We ran PBE on rock-salt indium nitride and found that its density of states N(E) averaged over approximately EF ± 0.2 eV is 0.014 states/eV per atom.
We ran vdW-DF-C09 on HfNb4C5 [R-3m] (remark: doubtful: it includes the strain energy of another functional's geometry) and found that its formation energy from the elements is -0.76 eV per atom.
When Li4AgI5 [R-3m, rhombohedral] is calculated with PBE+D3(BJ) (remark: doubtful: it includes the strain energy of another functional's geometry), the formation energy from the elements is -1.25 eV per atom.
When Li2PdO2 [C2/c, monoclinic] is calculated with LDA, the density of states N(E) averaged over approximately EF ± 0.4 eV is 0.528 states/eV per atom.
When Sc6MgCdC2 [Fm-3m, cubic] (+3% biaxial strain in the (001) plane, other dimensions held) is calculated with optB88-vdW, the density of states N(E) averaged over approximately EF ± 0.2 eV is 1.274 states/eV per atom.
When Sn2Ge5S7 [C2/m] (on the lattice of Sn2Ge5Se7) is calculated with PBEsol, the computed band-gap energy is 0.00 eV.
We ran r2SCAN on fluorite-type cobalt disilicide and found that its lowest zone-centre optic mode frequency (negative when imaginary) is 339.7 1/cm.
When orthorhombic indium monosulfide (-2.25% biaxial strain in the (001) plane) is calculated with PET-MAD-S 1.6 (machine-learned potential) (remark: doubtful: it relaxed to a cell whose proportions differ from the given one's by over 8%), the strain energy Es is 7.764 meV atom⁻¹ and the average in-plane stress (tensile positive) is -2.336 GPa.
When Hf4CN3 [Pmmm] is calculated with PBE, the formation energy from the elements is -1.61 eV per atom.
When yttrium fluoride [Pnma, orthorhombic] is calculated with PBE (remark: doubtful), the direction-averaged hole mass mh (harmonic mean) is 6.031 m_e.
We ran PBEsol on KYAg10 [P6/mmm] and found that its ρ_calc is 8.266 g/cm³, its mean NN distance is 2.844 Å, its lattice parameter along the a axis is 5.527 Å, its c is 9.163 Å and its average Ag-site bond length (first coordination sphere) is 2.782 Å.
When ZrWN2 [P-3m1] is calculated with PBE, the volume per atom is 11.2 Å3/atom.